Simulation summary

Formula  Theory  Remark  Result
elementary step CHCHC(C)O* + O* → CCHC(C)O* + OH* on Mo(321)  harmonic transition-state theory on r²SCAN+rVV10//rev-vdW-DF2  the same calculation in rev-vdW-DF2 missed its lab check on barriers  log10 of the forward rate constant in site⁻¹ s⁻¹ at 200 °C and unit coverages 0.3; log10 of the forward rate constant in site⁻¹ s⁻¹ at 300 °C and unit coverages 2.6; log10 of the forward rate constant in site⁻¹ s⁻¹ at 400 °C and unit coverages 4.2; log10 of the reverse rate constant in s⁻¹ at 300 °C, per site at unit coverages 6.2
splitting of Ru(CH2CHCHCH2)(CO)* into co-products Ru(CH2CHCHCH2)* and CO* on the (0001) face of ruthenium  harmonic transition-state theory on r²SCAN+rVV10//rev-vdW-DF2  the same calculation in rev-vdW-DF2 missed its lab check on barriers  log10 kf(200 °C) in s⁻¹ 3.7; log10 kf(300 °C) in s⁻¹ 5.4; log10 kf(400 °C) in s⁻¹ 6.6; log10 of the reverse rate constant in s⁻¹ at 300 °C, per site at unit coverages 6.2